Relaxed structures from a DFT study of these cases:
- an O vacancy with added N near the interface of amorphous Al2O3 on amorphous InGaZn4O7
- an O vacancy near the interface of amorphous Al2O3 on amorphous InGaZn4O7

They can include metastable forms and reference structures, such as a clean host or a free molecule. Learned potentials proposed many of the starting structures, and made any amorphous part.

A periodic cell (Al52Ga11In11NO154Zn44, charge +3, net moment 2 μB), relaxed in r2SCAN:
273
Lattice="11 0 0 0 11 0 0 0 25.5228" pbc="T T T"
O 2.22 0.443 0.02
Zn 3.425 4.511 0.016
Al 3.66 1.463 0.116
O 8.62 7.763 0.247
Zn 0.57 1.388 0.287
Al 10.722 4.63 0.319
N 5.426 4.156 0.356
Zn 2.21 7.105 0.432
Zn 5.104 8.622 0.459
Ga 6.662 0.52 0.585
Zn 10.556 7.961 0.612
O 7.043 9.753 0.664
O 3.231 8.912 0.802
In 7.813 5.82 0.89
O 2.992 5.694 1.433
O 6.078 7.183 1.418
Zn 8.645 2.292 1.518
O 3.994 1.994 1.75
O 10.45 1.594 1.872
O 10.872 4.517 2.104
O 0.895 7.642 2.117
O 6.894 1.397 2.178
O 7.803 3.983 2.154
In 7.767 8.482 2.214
Zn 4.514 6.516 2.415
In 5.732 3.197 2.528
Zn 1.367 5.724 2.625
O 8.732 6.618 2.662
Zn 2.413 8.955 2.713
O 1.726 10.739 2.949
Zn 10.792 10.918 2.86
O 9.582 9.388 2.962
Ga 3.078 1.005 3.092
Zn 0.374 2.83 3.188
O 4.871 4.911 3.423
Zn 10.535 7.743 3.65
O 3.836 7.923 3.625
O 6.976 9.607 3.718
O 4.442 0.018 3.809
O 2.194 2.49 3.82
In 8.981 4.826 3.768
Zn 6.362 0.593 3.913
O 5.514 2.49 4.508
O 1.964 5.5 4.472
Zn 5.275 8.971 4.504
Ga 8.706 10.05 4.641
O 10.258 3.384 4.735
O 10.332 0.188 4.816
In 3.396 3.882 4.802
Zn 5.736 5.803 4.946
O 0.974 8.402 4.889
O 10.005 6.299 5.08
Zn 2.645 7.324 5.111
O 7.576 5.056 5.343
O 7.723 0.456 5.395
Zn 1.003 10.329 5.405
O 6.399 7.441 5.607
Zn 4.372 0.614 5.698
In 0.418 4.846 5.811
O 9.014 8.634 5.757
Zn 9.49 1.596 5.95
Ga 8.166 6.906 5.972
O 2.521 0.302 6.164
O 4.685 4.677 6.172
O 5.059 9.809 6.237
In 6.502 3.276 6.262
O 1.917 3.609 6.664
In 10.791 7.951 6.697
O 3.346 7.738 6.842
Zn 6.685 10.82 6.944
O 5.477 1.478 7.088
Zn 1.607 1.673 7.06
O 8.271 2.505 7.159
Zn 5.454 8.203 7.303
O 0.855 9.563 7.408
Zn 2.983 9.64 7.362
O 0.66 6.174 7.471
O 10.786 1.512 7.587
O 8.85 6.965 7.758
Zn 4.74 5.125 8.058
Zn 2.442 6.822 8.24
O 6.296 4.035 8.281
O 6.8 9.572 8.403
Zn 9.78 2.892 8.548
Ga 2.037 3.864 8.539
Zn 4.298 1.205 8.599
O 5.664 6.765 8.558
Zn 0.13 10.87 8.635
Zn 7.062 2.334 8.806
O 2.638 2.152 8.911
Zn 7.344 5.632 8.913
O 3.918 10.32 8.938
Zn 10.295 5.738 8.968
O 3.163 5.144 9.173
In 8.396 8.535 9.248
O 8.847 4.488 9.336
O 0.448 4.006 9.41
O 9.609 10.163 9.671
O 2.405 7.757 9.856
O 5.755 1.38 9.953
O 8.634 2.048 10.058
Zn 5.735 10.225 10.056
O 10.471 7.176 10.247
O 1.223 10.989 10.255
Zn 5.567 7.295 10.41
O 7.571 7.058 10.455
In 2.895 9.625 10.692
Ga 8.633 0.378 10.795
In 2.188 1.713 10.983
Ga 1.118 7.28 11.044
Ga 8.473 3.683 11.09
Zn 3.499 5.122 11.226
O 7.294 10.254 11.233
O 6.649 3.914 11.334
O 4.812 8.857 11.259
Ga 5.461 2.486 11.373
Zn 0.469 4.396 11.37
Zn 10.857 10.014 11.415
O 3.764 3.203 11.609
Zn 9.039 6.915 11.743
O 3.503 0.329 11.833
O 9.667 4.931 11.82
O 4.974 6.135 11.934
O 1.736 5.781 12.034
O 1.24 8.821 12.045
O 9.796 0.408 12.208
O 0.774 2.665 12.174
O 9.446 8.607 12.653
O 8.48 2.636 12.83
Zn 6.506 5.312 12.75
Zn 4.752 7.82 12.958
Zn 7.81 9.559 12.95
O 5.669 1.613 13.097
Ga 10.214 1.991 13.124
Al 4.168 0.526 13.418
O 8.045 6.179 13.603
Zn 0.061 8.541 13.667
Zn 9.708 5.233 13.766
Zn 4.294 3.288 13.927
O 3.041 7.502 13.865
Ga 7.121 2.451 14.038
Al 2.007 6.064 13.992
Zn 1.619 2.628 14.143
O 6.393 8.245 14.078
O 2.7 4.413 14.219
O 0.233 6.616 14.203
O 6.172 4.07 14.316
O 4.285 9.944 14.293
O 0.248 1.208 14.39
O 3.273 1.632 14.375
O 10.492 3.652 14.383
O 7.243 10.63 14.51
O 1.281 9.575 14.825
Al 7.653 7.267 14.949
Al 2.903 8.897 14.907
Al 5.871 9.682 15.135
Al 0.399 10.942 15.504
O 7.794 1.908 15.681
Al 8.219 0.218 15.817
O 9.17 7.722 15.807
O 9.736 10.36 15.869
Al 5.867 4.717 16.039
O 4.37 5.702 15.95
O 1.827 6.038 15.998
Al 0.123 6.693 16.029
O 4.555 3.243 16.145
Al 10.709 3.707 16.098
Al 2.96 4.433 16.093
O 1.472 3.234 16.24
O 6.974 6.281 16.266
O 5.313 0.074 16.518
O 10.064 5.349 16.574
O 3.219 8.419 16.574
O 6.629 8.88 16.576
Al 9.739 8.94 16.927
O 0.879 0.458 17.042
Al 4.732 1.703 16.968
O 7.268 4.055 17.11
O 0.333 8.176 17.079
O 9.805 2.769 17.23
Al 3.469 6.54 17.299
Al 1.57 1.939 17.463
Al 7.9 2.397 17.513
Al 8.437 5.357 17.453
O 7.814 0.156 17.609
Al 6.455 7.48 17.74
Al 1.921 8.676 17.783
Al 6.263 10.243 17.763
O 3.243 1.459 17.922
O 3.077 4.753 17.88
O 6.019 2.13 18.181
O 5.033 6.593 18.309
O 7.791 6.63 18.616
O 2.435 7.237 18.617
O 9.333 9.351 18.625
O 1.036 2.915 18.852
O 5.913 8.951 18.877
O 2.123 10.021 18.876
O 8.712 1.923 19.146
Al 10.129 3.049 19.072
O 9.141 4.572 19.055
Al 8.893 0.148 19.249
Al 3.164 0.374 19.326
Al 2.366 4.141 19.311
Al 5.516 3.096 19.526
O 4.802 10.984 19.838
O 3.783 3.098 20.013
Al 5.12 6.112 19.983
Al 9.857 8.347 19.985
O 6.26 4.678 20.106
O 1.151 5.269 20.069
Al 8.203 5.624 20.101
O 0.588 8.347 20.162
O 10.538 0.178 20.253
Al 2.001 6.982 20.307
Al 4.892 9.032 20.342
Al 1.049 10.073 20.413
O 7.616 10.93 20.524
O 3.557 5.757 20.645
O 9.362 6.816 20.699
O 2.149 0.519 20.787
O 10.563 2.977 20.94
O 5.793 7.421 20.937
O 3.211 8.586 20.964
Al 6.032 0.501 21.107
O 5.991 2.344 21.094
Al 0.583 4.328 21.406
O 9.165 9.103 21.455
Al 10.796 1.362 21.657
Al 3.923 2.821 21.804
Al 6.549 3.952 21.949
O 7.944 5.208 21.905
O 5.489 9.736 21.895
O 2.237 3.7 22.047
O 1.843 6.755 22.136
Al 8.368 10.527 22.123
Al 8.966 7.516 22.278
O 0.828 10.09 22.398
O 4.017 1.164 22.529
O 4.832 4.235 22.509
Al 3.418 5.537 22.481
Al 2.32 0.347 22.556
O 9.323 1.01 22.578
Al 5.806 7.938 22.67
Al 2.897 8.222 22.72
O 6.794 0.469 22.917
O 10.732 4.929 22.857
O 1.088 1.631 22.999
O 4.28 7.084 23.103
O 7.737 3.233 23.153
O 7.487 7.584 23.229
Al 8.981 4.537 23.266
O 10.403 7.62 23.302
O 3.23 9.983 23.513
Al 5.058 10.665 23.484
Al 8.01 1.599 23.617
Al 0.814 6.464 23.633
Al 10.629 9.393 23.577
Al 1.71 3.258 23.78
O 8.845 9.833 23.798
O 2.335 5.166 23.995
O 1.91 7.992 24.237
O 5.799 9.054 24.197
O 3.186 2.813 24.665
Al 7.651 8.824 24.66
O 5.082 0.552 25.102
O 0.497 3.23 25.109
O 9.098 4.76 25.051
Al 2.139 9.685 25.088
O 6.245 4.786 25.19
O 0.291 9.664 25.222
O 8.057 1.468 25.333
O 0.361 6.205 25.39

A periodic cell (Al52Ga11In11NO154Zn44, charge +3, net moment 2 μB), relaxed in HSE06:
273
Lattice="11 0 0 0 11 0 0 0 25.5228" pbc="T T T"
Zn 3.425 4.511 0.006
Al 3.667 1.46 0.093
O 8.621 7.763 0.237
Zn 0.579 1.398 0.27
N 5.458 4.155 0.333
Al 10.742 4.638 0.286
Zn 2.213 7.118 0.411
Zn 5.115 8.618 0.439
Ga 6.672 0.522 0.559
Zn 10.566 7.969 0.579
O 7.053 9.755 0.641
O 3.235 8.916 0.771
In 7.835 5.825 0.886
O 3.004 5.712 1.409
O 6.088 7.188 1.41
Zn 8.649 2.29 1.502
O 4.005 1.997 1.725
O 10.461 1.598 1.861
O 6.898 1.398 2.147
O 7.817 3.995 2.145
O 10.905 4.526 2.062
O 0.895 7.653 2.103
In 7.772 8.489 2.191
Zn 4.517 6.52 2.412
In 5.755 3.2 2.516
Zn 1.379 5.738 2.599
O 8.719 6.621 2.654
Zn 2.422 8.975 2.678
O 1.739 10.762 2.908
Zn 10.801 10.928 2.867
O 9.575 9.395 2.95
Ga 3.084 1.027 3.071
Zn 0.374 2.858 3.167
O 4.862 4.901 3.408
Zn 10.534 7.757 3.638
O 3.832 7.937 3.615
O 6.976 9.61 3.688
O 4.438 0.071 3.828
O 2.213 2.515 3.804
In 8.968 4.839 3.77
Zn 6.368 0.621 3.916
O 5.642 2.51 4.476
O 1.958 5.517 4.464
Zn 5.301 8.954 4.499
Ga 8.692 10.034 4.625
O 10.265 3.425 4.703
O 10.314 0.178 4.813
In 3.374 3.919 4.779
Zn 5.746 5.759 4.946
O 0.955 8.407 4.898
O 10.005 6.302 5.068
Zn 2.637 7.359 5.104
O 7.723 0.42 5.411
O 7.588 5.062 5.352
Zn 0.954 10.316 5.452
O 6.376 7.42 5.599
Zn 4.312 0.55 5.721
O 8.999 8.615 5.733
In 0.416 4.857 5.791
Zn 9.455 1.54 5.99
Ga 8.143 6.905 5.963
O 2.469 0.275 6.211
O 4.671 4.641 6.157
O 5.061 9.784 6.226
In 6.495 3.247 6.269
O 1.884 3.617 6.673
In 10.761 7.922 6.678
O 3.308 7.741 6.858
Zn 6.646 10.819 6.946
O 5.426 1.471 7.063
Zn 1.584 1.687 7.078
O 8.246 2.484 7.177
Zn 5.413 8.187 7.3
O 0.79 9.525 7.429
Zn 2.911 9.622 7.418
O 0.625 6.163 7.463
O 10.763 1.488 7.604
O 8.827 6.978 7.749
Zn 4.731 5.125 8.044
O 6.289 4.041 8.26
Zn 2.399 6.815 8.254
O 6.776 9.588 8.426
Ga 2.016 3.865 8.547
Zn 4.281 1.205 8.604
Zn 9.764 2.875 8.57
O 5.655 6.76 8.561
Zn 0.098 10.847 8.661
Zn 7.052 2.364 8.84
O 2.613 2.156 8.923
Zn 7.341 5.634 8.904
Zn 10.288 5.73 8.991
O 3.889 10.323 8.952
O 3.152 5.14 9.16
In 8.364 8.538 9.213
O 0.435 4.006 9.425
O 8.831 4.483 9.352
O 9.569 10.143 9.693
O 2.393 7.764 9.865
O 5.732 1.397 9.954
O 8.622 2.047 10.083
Zn 5.725 10.238 10.082
O 10.492 7.147 10.278
O 1.215 10.976 10.265
O 7.577 7.082 10.444
Zn 5.567 7.291 10.416
In 2.887 9.623 10.706
Ga 8.624 0.379 10.819
In 2.178 1.697 10.989
Ga 8.466 3.679 11.111
Ga 1.132 7.273 11.069
Zn 3.502 5.108 11.238
O 4.798 8.853 11.259
O 7.258 10.317 11.29
Ga 5.446 2.475 11.394
O 6.646 3.892 11.362
Zn 0.461 4.391 11.392
Zn 10.841 9.989 11.419
O 3.751 3.188 11.599
Zn 9.04 6.926 11.737
O 3.49 0.325 11.849
O 9.656 4.923 11.837
O 4.979 6.133 11.941
O 1.743 5.773 12.051
O 1.241 8.816 12.06
O 9.81 0.412 12.203
O 0.776 2.652 12.18
O 9.45 8.615 12.665
Zn 6.501 5.3 12.771
O 8.486 2.627 12.858
Zn 4.747 7.823 12.962
Zn 7.809 9.561 12.966
O 5.656 1.617 13.12
Ga 10.219 1.98 13.132
Al 4.155 0.525 13.431
O 8.04 6.186 13.615
Zn 0.067 8.538 13.686
Zn 9.706 5.238 13.781
O 3.039 7.506 13.882
Zn 4.297 3.271 13.975
Al 2.015 6.062 14.013
Ga 7.124 2.438 14.058
O 6.392 8.252 14.086
Zn 1.611 2.632 14.157
O 2.708 4.413 14.236
O 0.243 6.618 14.223
O 6.179 4.058 14.336
O 4.282 9.948 14.312
O 0.235 1.212 14.415
O 3.26 1.628 14.383
O 10.509 3.662 14.394
O 7.245 10.629 14.536
O 1.281 9.585 14.849
Al 2.9 8.9 14.923
Al 7.646 7.271 14.96
Al 5.871 9.684 15.146
Al 0.4 10.952 15.528
O 7.793 1.898 15.705
Al 8.213 0.209 15.848
O 9.158 7.729 15.818
O 9.739 10.364 15.894
O 4.374 5.693 15.96
O 1.835 6.035 16.011
Al 0.137 6.688 16.043
Al 10.72 3.715 16.105
Al 2.965 4.432 16.106
Al 5.872 4.716 16.051
O 4.56 3.236 16.16
O 1.478 3.241 16.254
O 6.97 6.28 16.271
O 5.316 0.075 16.538
O 10.068 5.356 16.58
O 3.216 8.411 16.583
O 6.615 8.873 16.583
Al 9.741 8.936 16.934
Al 4.745 1.703 16.989
O 0.88 0.478 17.059
O 7.275 4.061 17.112
O 0.332 8.168 17.086
O 9.809 2.791 17.236
Al 3.473 6.535 17.304
Al 1.581 1.951 17.478
Al 7.913 2.412 17.517
Al 8.445 5.356 17.46
O 7.812 0.132 17.629
Al 6.456 7.472 17.742
Al 1.92 8.663 17.789
Al 6.259 10.232 17.775
O 3.252 1.458 17.932
O 3.085 4.753 17.887
O 6.033 2.142 18.189
O 5.035 6.589 18.312
O 7.79 6.622 18.616
O 2.437 7.227 18.617
O 9.348 9.349 18.631
O 1.045 2.927 18.861
O 5.921 8.936 18.88
O 2.13 10.014 18.868
O 8.728 1.915 19.133
Al 10.137 3.053 19.072
O 9.143 4.572 19.063
Al 8.9 0.143 19.247
Al 3.177 0.358 19.317
Al 2.38 4.15 19.322
Al 5.524 3.099 19.532
O 4.82 10.975 19.821
O 3.796 3.103 20.012
Al 5.125 6.111 19.983
Al 9.874 8.359 19.99
O 6.264 4.678 20.111
O 1.158 5.271 20.072
Al 8.209 5.631 20.1
O 10.549 0.178 20.248
O 0.603 8.35 20.158
Al 2.011 6.979 20.304
Al 4.904 9.025 20.34
Al 1.059 10.076 20.406
O 7.628 10.928 20.525
O 3.562 5.752 20.637
O 9.354 6.835 20.692
O 2.167 0.51 20.773
O 10.569 2.974 20.936
O 5.797 7.419 20.936
O 3.226 8.58 20.952
Al 6.041 0.498 21.1
O 5.996 2.343 21.095
Al 0.593 4.321 21.399
O 9.194 9.116 21.461
Al 10.806 1.358 21.648
Al 3.939 2.822 21.799
Al 6.558 3.958 21.941
O 7.952 5.215 21.9
O 5.499 9.739 21.885
O 2.249 3.7 22.033
O 1.857 6.756 22.124
Al 8.379 10.532 22.121
Al 8.972 7.528 22.272
O 0.838 10.101 22.382
Al 2.332 0.349 22.54
O 4.027 1.163 22.515
O 4.843 4.237 22.5
Al 3.423 5.536 22.469
O 9.335 1.011 22.573
Al 5.811 7.941 22.662
Al 2.913 8.22 22.703
O 10.74 4.931 22.841
O 6.805 0.469 22.905
O 1.103 1.635 22.974
O 7.753 3.239 23.135
O 4.29 7.083 23.092
O 7.494 7.594 23.215
Al 8.993 4.544 23.253
O 10.413 7.62 23.286
Al 10.639 9.393 23.548
O 3.241 9.984 23.49
Al 5.063 10.664 23.469
Al 8.017 1.605 23.598
Al 0.826 6.466 23.612
Al 1.724 3.258 23.76
O 8.856 9.832 23.788
O 2.344 5.167 23.976
O 1.919 7.998 24.209
O 5.807 9.055 24.181
Al 7.66 8.827 24.646
O 3.193 2.813 24.651
O 9.111 4.773 25.036
O 5.089 0.55 25.084
O 0.506 3.233 25.078
Al 2.146 9.69 25.056
O 6.265 4.791 25.186
O 0.302 9.661 25.19
O 8.06 1.474 25.309
O 0.375 6.215 25.365
O 2.226 0.446 25.509

A periodic cell (Al52Ga11In11NO154Zn44, charge +2, net moment 1 μB), relaxed in HSE06:
273
Lattice="11 0 0 0 11 0 0 0 25.5228" pbc="T T T"
Al 3.653 1.448 0.073
O 8.619 7.741 0.24
Zn 0.593 1.401 0.286
Al 10.777 4.622 0.294
Zn 2.24 7.076 0.369
N 5.424 4.224 0.485
Zn 5.108 8.632 0.463
Ga 6.675 0.526 0.559
Zn 10.56 7.937 0.576
O 7.082 9.765 0.63
O 3.215 8.909 0.761
In 7.844 5.776 0.891
O 2.997 5.697 1.392
Zn 8.665 2.275 1.512
O 6.062 7.279 1.488
O 3.945 1.963 1.706
O 10.485 1.588 1.875
O 6.902 1.401 2.139
O 10.955 4.515 2.064
O 0.878 7.648 2.101
O 7.933 3.965 2.2
In 7.754 8.481 2.197
In 5.781 3.288 2.419
Zn 4.495 6.525 2.389
Zn 1.418 5.732 2.584
O 8.726 6.62 2.661
Zn 2.395 8.959 2.657
Zn 10.786 10.92 2.872
O 9.562 9.391 2.975
O 1.729 10.747 2.964
Ga 3.079 1.024 3.063
Zn 0.391 2.867 3.176
O 4.857 4.968 3.458
Zn 10.529 7.742 3.613
O 3.813 7.962 3.618
O 6.973 9.627 3.698
O 4.444 0.083 3.837
O 2.217 2.501 3.845
In 8.978 4.846 3.798
Zn 6.365 0.677 3.895
O 5.641 2.573 4.415
O 1.97 5.519 4.469
Zn 5.272 9.006 4.471
Ga 8.674 10.037 4.634
O 10.285 3.434 4.729
In 3.426 3.927 4.729
O 10.306 0.182 4.825
O 0.951 8.411 4.89
Zn 5.737 5.805 4.964
O 10.009 6.325 5.091
Zn 2.642 7.361 5.094
O 7.71 0.442 5.408
O 7.589 5.092 5.375
Zn 0.977 10.327 5.402
O 6.379 7.453 5.622
Zn 4.301 0.573 5.712
In 0.439 4.872 5.792
O 8.981 8.646 5.79
Zn 9.449 1.555 5.979
Ga 8.141 6.921 5.977
O 2.463 0.29 6.217
In 6.485 3.274 6.242
O 4.669 4.644 6.174
O 5.03 9.796 6.233
O 1.877 3.628 6.7
In 10.775 7.941 6.654
O 3.301 7.739 6.861
Zn 6.63 10.824 6.925
O 5.417 1.495 7.048
Zn 1.562 1.711 7.044
O 8.239 2.506 7.163
Zn 5.398 8.187 7.286
O 0.804 9.53 7.431
Zn 2.917 9.632 7.401
O 0.621 6.183 7.473
O 10.754 1.497 7.613
O 8.805 6.965 7.771
Zn 4.727 5.129 8.049
O 6.293 4.053 8.261
Zn 2.394 6.822 8.259
O 6.768 9.614 8.424
Zn 4.271 1.214 8.588
Zn 9.753 2.889 8.559
Ga 2.013 3.866 8.559
O 5.646 6.772 8.566
Zn 0.101 10.85 8.649
Zn 7.043 2.367 8.815
O 2.613 2.162 8.946
Zn 7.345 5.647 8.883
Zn 10.287 5.743 8.985
O 3.885 10.332 8.952
O 3.151 5.142 9.177
In 8.349 8.547 9.189
O 0.433 4.016 9.438
O 8.832 4.491 9.357
O 9.566 10.141 9.689
O 5.725 1.407 9.943
O 2.406 7.757 9.883
O 8.61 2.051 10.076
Zn 5.719 10.249 10.075
O 10.502 7.141 10.295
O 1.209 10.974 10.267
O 7.575 7.101 10.446
Zn 5.567 7.299 10.417
In 2.884 9.628 10.699
Ga 8.62 0.382 10.809
In 2.173 1.697 10.992
Ga 8.463 3.683 11.103
Ga 1.139 7.271 11.081
Zn 3.505 5.112 11.234
O 4.796 8.862 11.262
O 7.246 10.338 11.296
Ga 5.45 2.473 11.39
O 6.646 3.892 11.369
Zn 0.454 4.397 11.395
Zn 10.833 9.982 11.408
O 3.761 3.194 11.631
Zn 9.039 6.934 11.731
O 3.486 0.326 11.849
O 9.648 4.923 11.845
O 4.979 6.138 11.944
O 1.744 5.77 12.063
O 1.237 8.819 12.065
O 9.811 0.415 12.191
O 0.774 2.655 12.184
O 9.442 8.62 12.671
Zn 6.5 5.302 12.771
O 8.484 2.626 12.863
Zn 4.742 7.828 12.96
Zn 7.8 9.566 12.962
O 5.659 1.609 13.117
Ga 10.215 1.978 13.127
Al 4.154 0.527 13.43
O 8.035 6.189 13.618
Zn 0.062 8.544 13.688
Zn 9.698 5.239 13.784
Zn 4.287 3.278 13.942
O 3.035 7.508 13.885
Al 2.013 6.062 14.016
Ga 7.12 2.434 14.06
O 6.384 8.256 14.087
Zn 1.605 2.632 14.16
O 2.704 4.413 14.241
O 0.24 6.623 14.226
O 6.173 4.053 14.332
O 4.276 9.952 14.316
O 0.227 1.212 14.413
O 3.258 1.632 14.375
O 10.513 3.668 14.398
O 7.24 10.627 14.542
Al 2.895 8.902 14.925
O 1.278 9.59 14.853
Al 7.636 7.274 14.961
Al 5.864 9.685 15.153
Al 0.394 10.957 15.533
O 7.79 1.893 15.709
O 9.146 7.733 15.819
Al 8.203 0.202 15.858
O 9.734 10.366 15.899
Al 5.868 4.712 16.047
O 4.37 5.688 15.958
O 1.833 6.032 16.012
Al 0.139 6.686 16.044
Al 10.725 3.718 16.109
Al 2.969 4.422 16.107
O 4.561 3.233 16.159
O 1.48 3.238 16.256
O 6.959 6.28 16.267
O 5.312 0.075 16.546
O 10.069 5.358 16.583
O 3.213 8.408 16.582
O 6.599 8.871 16.586
Al 9.735 8.934 16.935
Al 4.749 1.706 16.998
O 0.877 0.489 17.059
O 7.279 4.061 17.1
O 0.328 8.167 17.08
O 9.811 2.795 17.235
Al 3.47 6.524 17.305
Al 1.587 1.955 17.489
Al 7.914 2.415 17.519
Al 8.447 5.351 17.465
O 7.802 0.119 17.635
Al 6.452 7.465 17.742
Al 1.916 8.655 17.787
Al 6.245 10.229 17.792
O 3.255 1.452 17.934
O 3.084 4.743 17.888
O 6.04 2.149 18.19
O 5.032 6.58 18.312
O 7.786 6.613 18.612
O 2.429 7.217 18.61
O 9.343 9.342 18.63
O 1.053 2.93 18.869
O 5.927 8.916 18.885
O 2.125 10.008 18.858
O 8.731 1.907 19.125
Al 10.14 3.047 19.074
O 9.135 4.562 19.061
Al 8.89 0.136 19.256
Al 3.184 0.342 19.314
Al 2.401 4.156 19.344
Al 5.541 3.091 19.549
O 4.834 10.961 19.801
O 3.813 3.09 20.019
Al 5.125 6.098 19.983
Al 9.867 8.348 19.987
O 6.277 4.679 20.11
O 1.147 5.269 20.064
Al 8.196 5.615 20.106
O 0.597 8.342 20.146
O 10.547 0.172 20.243
Al 2 6.971 20.297
Al 4.913 9.006 20.345
Al 1.055 10.069 20.404
O 7.616 10.925 20.528
O 3.554 5.726 20.616
O 9.346 6.824 20.683
O 2.173 0.49 20.764
O 10.561 2.966 20.929
O 5.796 7.401 20.939
O 3.227 8.566 20.936
Al 6.025 0.495 21.12
O 6.027 2.341 21.1
Al 0.59 4.311 21.391
O 9.183 9.105 21.449
Al 10.8 1.351 21.647
Al 3.935 2.813 21.814
O 7.96 5.204 21.91
O 5.501 9.723 21.886
O 2.246 3.696 22.011
Al 6.565 3.952 21.97
O 1.857 6.743 22.111
Al 8.37 10.519 22.125
Al 8.966 7.516 22.267
O 0.839 10.081 22.373
Al 2.338 0.339 22.533
O 4.06 1.129 22.462
O 4.842 4.234 22.489
Al 3.421 5.527 22.463
O 9.332 0.998 22.568
Al 5.812 7.921 22.674
Al 2.91 8.214 22.691
O 10.748 4.923 22.831
O 6.809 0.454 22.913
O 1.105 1.626 22.943
O 7.762 3.227 23.145
O 4.281 7.074 23.074
O 7.494 7.59 23.209
Al 9.002 4.533 23.275
O 10.414 7.604 23.267
Al 10.639 9.374 23.545
O 3.241 9.974 23.479
Al 5.07 10.64 23.478
Al 8.023 1.593 23.606
Al 0.824 6.45 23.601
Al 1.734 3.255 23.756
O 8.858 9.812 23.779
O 2.364 5.148 23.969
O 1.917 7.987 24.189
O 5.802 9.035 24.189
O 3.205 2.752 24.56
Al 7.665 8.812 24.657
O 9.165 4.743 25.037
Al 2.132 9.672 25.048
O 5.087 0.531 25.081
O 0.526 3.215 25.073
O 0.294 9.632 25.184
O 8.084 1.456 25.312
O 6.302 4.918 25.315
Zn 3.597 4.501 25.441
O 0.39 6.205 25.352
O 2.21 0.423 25.49
